{"formula": "MgRhSi2", "sg": "Cmcm", "xc": "DFT-r2SCAN", "ε′(633 nm)": 7.7, "ε_2 at 633 nm": 17}
{"formula": "PdNiSrSi2", "sg": "No. 119", "xc": "DFT-r2SCAN", "ε′(633 nm)": -2.6, "ε_2 at 633 nm": 7.8}